Computed values

With DFT-r2SCAN, we obtain for Si-site P next to the N interstitial in 4H-SiC (4H polytype, charge +1, C1 symmetry, local vibrational mode: the 2nd highest of 4, mainly a stretch of C-P) a ¹²C→¹³C isotope shift of the harmonic frequency for one C atom 1.36 Å from the defect's N of -31.4 cm-1. Calculations on N-site S next to the Ga vacancy in wurtzite GaN (charge -1, C1 but nearly Cs symmetry, local vibrational mode: the 3rd highest of 4, in a phonon gap) with DFT-r2SCAN (remark: its lab check passed, but had no case like this) yield a harmonic isotope shift for ³²S → ³⁴S at the S atom of the defect of -6.8 cm-1.